Simulation summary

1. NaBa4B10O18ClF2(011) slab (P2_1/c, monoclinic): r²SCAN surface energy 0.69 J/m²